Ru(0001) with 1 ML of H in fcc sites, surface Ru atom (bonded to 3 H and 9 Ru, and to Si of the adsorbate; 0.1 Å above the adsorbate-free surface's top heavy atom) beside intact adsorbed SiH2(NEt2)2, θ = 0.63 nm⁻² by r2SCAN+rVV10 (remark: at best metastable, as a reacted form is lower) -> shortest bond length Ru-H 1.86 Å, longest bond length Ru-H 1.92 Å, shortest bond length Ru-Ru 2.68 Å, longest bond length Ru-Ru 2.74 Å, bond length Ru-Si (to the adsorbate) 2.96 Å